Computed values

TASK predicts that near-interface W_In in an a-HfO2/a-In3GaZn2O8 stack (6.6 Å into the amorphous In3GaZn2O8 from interface 1) (remark: one site in one model; shallow levels aren't counted) has a thermodynamically stable charge state for all Fermi levels in the gap of amorphous In3GaZn2O8 of 3 e.

BEEF-vdW on rescaled rev-vdW-DF2 geometries gives N in place of one Si atom 4.4 Å below the Si-terminated tetragonal WSi2(112) surface (N relaxes off the site) (remark: the same calculation in rev-vdW-DF2 missed its lab check on pure metals) a formation energy of substitutional N at the Si site relative to NH3(g) − 3/2 H2(g) and Si(s) of 4.23 eV.

HSE06//r2SCAN+rVV10 gives the removal of one surface atom as ZnBr2(g) on amorphous InGaZnO4 with 7.7 HBr nm⁻² adsorbed on the clean surface (1.16 nm² cell) (remark: not checked against measurements; a rebuilt layer, which a real surface needn't reach; an upper bound; one patch of a glass that a learned potential made) a lowest-energy removal cost among the sites examined, any ligands taken off the surface of 1.20 eV.

r2SCAN with HSE06 band edges predicts that a carbon-for-hafnium substitution (C_Hf) in hafnium oxide (HfO2) (#29) (remark: a charge may not be stable; the host's gap may be too narrow) has a (3−/2−) thermodynamic transition level above the valence band edge of 4.77 eV and a (3−/2−) thermodynamic transition level below the conduction band edge of 1.31 eV.